DFT results

Crystal	Symmetry	Functional	Heat of formation [eV/atom]
GdB<sub>6</sub> (gadolinium hexaboride)	Pm-3m, No. 221	DFT (r2SCAN)	-0.49
CuSeO4·H2O	P-1	r2SCAN+U	-0.92
Rh<sub>4</sub>Zn	I4/m, No. 87	DFT (r2SCAN)	-0.15
Sr<sub>2</sub>Ag<sub>17</sub>	R-3m, No. 166	DFT (r2SCAN)	-0.11
CoPt<sub>5</sub>Sb	P4/mmm, No. 123	DFT (r2SCAN)	-0.22
NaBr2F8	I422	DFT (r2SCAN)	-1.28
Y<sub>10</sub>RuAg<sub>3</sub>	P6<sub>3</sub>/mmc, No. 194	DFT (r2SCAN)	-0.24
Sr<sub>3</sub>InGe<sub>3</sub>	C2/m, No. 12	DFT (r2SCAN)	-0.63
CaFe6Ge6	P6/mmm	DFT (r2SCAN)	-0.15
Sc4NbRh5	P4/mmm	DFT (r2SCAN)	-0.90
CsCePo<sub>2</sub>	R-3m, No. 166	r2SCAN+rVV10	-1.42
Y<sub>4</sub>Ag<sub>3</sub>In<sub>2</sub>	C2/m, No. 12	DFT (r2SCAN)	-0.40
LiSr<sub>3</sub>Cd	Cmcm, No. 63	DFT (r2SCAN)	-0.13
NiAlSn	F-43m, No. 216	DFT (r2SCAN)	-0.35
LaYO<sub>3</sub> (lanthanum yttrium oxide)	P2<sub>1</sub>/m, No. 11	DFT (r2SCAN)	-3.68
RbHgF<sub>2</sub>	Pm, No. 6	DFT (r2SCAN)	-2.06